Calculated properties

We ran HSE06 hybrid DFT on a titanium–hydrogen defect pair (Ti$_\text{Hf}$–H$_\text{i}$) in ferroelectric orthorhombic hafnium oxide (charge 0, spin 1/2, about C1 symmetry, nucleus: Ti with 7 O at 2.08 to 2.34 Å and 1 H at 2.30 Å, part of the defect and with the most spin) (remark: not checked against measurements; the electron may be partly the host's own) and found that its ⁴⁷Ti QCC is 56.3 MHz and its asymmetry of the EFG tensor is 0.56.
We ran r2SCAN on HSE06 geometries on Al on Ti's site next to N on O's site in anatase TiO2 (I41/amd) (charge +1, spin 1/2, about Cs symmetry, nucleus: Ti with 6 O at 1.82 to 2.16 Å, 3.13 Å from the atom with the most spin) and found that its ⁴⁷Ti QCC is 29.0 MHz and its local spin population from Voronoi analysis is 0.003 electrons.